Computed values

Calculations on Ir4Bi4Te3S (space group #146) with PET-OMAD-S (machine-learned potential) yield a volume of 22.3 Å³ per atom.